With r2SCAN+rVV10, we obtain for pristine GaN(10-10) after adsorption of 9.1 HBr/nm² (0.99 nm² cell) (remark: a rebuilt layer, which a real surface needn't reach; from a provisional projection) a mean Br-Ga ICOHP (added Br bonded to 1 Ga) of -6.52 eV and a mean Br-Ga bond order ICOBI (added Br bonded to 1 Ga) of 0.93.